Simulation summary

Q: What does r²SCAN give for a sheet of Ga2SeS (two layers, parallel, Se over S)?
A: The theoretical band gap E_g is 2.27 eV.

Q: What does LDA give for an atomically thin sheet of NbSeTe?
A: The electronic density of states near the Fermi level (within about 0.2 eV) is 1.038 states/eV per atom.

Task: estimate the LDA result for an atomically thin sheet of tin zinc selenide SnZnSe₂ (bilayer, 0° twist, Se at the hollow site) (remark: doubtful).
Answer: valence band maximum below the vacuum level 6.53 eV

Q: What does PET-OMAD-S+D3(BJ) (machine-learned potential) give for Cd3ZnTe2Se2 [Pm]?
A: The formation energy from the elements is -0.38 eV/atom.

Task: estimate the GGA-PBE result for MnFeCo₂Pt₂Ni₂ [P4mm] (1/1 superlattice).
Answer: net spin moment 1.39 Bohr magnetons per atom

Task: estimate the r²SCAN result for MoVTeSSe₂ [P3m1] (1/1 superlattice).
Answer: net spin moment 0.16 Bohr magnetons per atom

Q: What does GGA-PBEsol give for W6ReMo [P2/m] (1 + 1 superlattice)?
A: The D_calc is 18.53 g/cm³, the average nearest-neighbor distance is 2.709 angstrom, the cell length c is 10.30 angstrom, the conventional unit cell angle β is 95.02 deg, the avg. distance from Re to its 8 NNs is 2.719 angstrom and the avg. distance from Mo to its 8 NNs is 2.724 angstrom.

Task: estimate the rev-vdW-DF2 result for a sheet of GeBi2Te4 (two layers, parallel, Te over Te).
Answer: electron affinity χ 4.37 eV

Task: estimate the LDA result for an atomically thin sheet of platinum oxide PtO₂ (180°-twisted bilayer, O-on-O stacking).
Answer: theoretical direct gap E_g,dir 2.107 eV

Task: estimate the GGA-PBEsol result for the niobium vanadium oxide NbVO₄ [Pmn2₁] (2/2 superlattice).
Answer: D_calc 5.311 g/cm³, average nearest-neighbor distance 1.924 angstrom, a 2.970 angstrom, unit cell dimension b 9.367 angstrom, cell length c 4.672 angstrom and avg. distance from V to its 6 NNs 1.974 angstrom

Task: estimate the r²SCAN result for YbTlSSe [R3m].
Answer: cell volume per atom 26.6 Å^3/atom

Q: What does HSE06 give for an atomically thin sheet of indium selenide InSe (180°-twisted bilayer, Se-on-Se stacking)?
A: The theoretical direct gap E_g,dir is 2.035 eV.

Q: What does r²SCAN+rVV10 give for a sheet of WSeTe (two layers, parallel, Se over a hollow) (remark: doubtful)?
A: The electron affinity χ is 3.37 eV.

Task: estimate the MACE-MPA-0 (machine-learned potential) result for K₂SeBr₃Cl₃ [R3̄m] (2/2 superlattice).
Answer: cell volume per atom 32.5 Å^3/atom

Task: estimate the PBE+D3(BJ) result for Al₂Ga₂SbAs₃ [R3m] (remark: doubtful: it includes the strain energy of another functional's geometry).
Answer: formation energy from the elements -0.25 eV/atom

Task: estimate the SCAN result for Zr4H7O [P-43m].
Answer: theoretical band gap E_g 0.00 eV

Q: What does PET-OMat-S (machine-learned potential) give for TmFe₂SiGe [I4mm] (1/1 superlattice)?
A: The Debye temperature Θ_D from the average sound velocity is 376.4 K.

Task: estimate the GGA-PBE result for C15 HfCo2 [Fd-3m] (remark: doubtful).
Answer: largest local magnetic moment (spin contribution) 0.845 μ_B

Q: What does GGA-PBE give for ZrWN2 [P-6m2]?
A: The cell volume per atom is 12.9 Å^3/atom.

Q: What does PET-OMat-S (machine-learned potential) give for the zinc mercury sulfide ZnHgS₂ [P3m1]?
A: The formation energy from the elements is -0.43 eV/atom.

Q: What does r²SCAN give for TaNbCN [Pmm2] (1/1 superlattice)?
A: The cell volume per atom is 11.2 Å^3/atom.

Task: estimate the r²SCAN result for H₂Cd₂O₂BrCl [P3m1] (1/1 superlattice) (remark: doubtful: it includes the strain energy of another functional's geometry).
Answer: formation energy from the elements -1.22 eV/atom

Task: estimate the r²SCAN result for Sr₂Pd₄As₂SbP [P4mm] (1/1 superlattice) (remark: doubtful: it includes the strain energy of another functional's geometry).
Answer: formation energy from the elements -0.84 eV/atom

Task: estimate the GGA-PBE result for In₂Al₂P₂BiSb [Pc] (2/2 superlattice).
Answer: formation energy from the elements -0.10 eV/atom

Task: estimate the r²SCAN result for an atomically thin sheet of B₂CTe.
Answer: electronic density of states near the Fermi level (within about 0.2 eV) 0.371 states/eV per atom

Q: What does SCAN give for SnGe3Te2Se2 [Pm]?
A: The conduction-band effective mass is 0.20 m₀.

Q: What does rev-vdW-DF2 give for an atomically thin sheet of molybdenum telluride MoTe₂ (parallel-stacked bilayer, Te on top of Te)?
A: The theoretical direct gap E_g,dir is 1.077 eV.

Q: What does GGA-PBEsol give for the potassium lithium niobium oxide KLiNb₂O₆ [R3] (remark: doubtful)?
A: The directionally averaged hole effective mass (harmonic mean) is 2.351 m₀.

Task: estimate the PET-OMat-S (machine-learned potential) result for an atomically thin sheet of vanadium sulfide VS₂ (remark: doubtful: it includes the strain energy of another functional's geometry).
Answer: formation energy from the elements -0.89 eV/atom

Task: estimate the GGA-PBEsol result for the magnesium cadmium zinc telluride MgCdZn₂Te₄ [P3m1] (1/1 superlattice).
Answer: conduction-band effective mass 0.10 m₀

Q: What does PBE+D3 give for a sheet of Zn2PI (two layers, turned 180°, I over P)?
A: The bilayer E_bind per unit area is 0.213 J/m².

Q: What does GLLB-SC give for ZrSnSSe₃ [P3m1] (1/1 superlattice)?
A: The conduction-band effective mass is 0.42 m₀.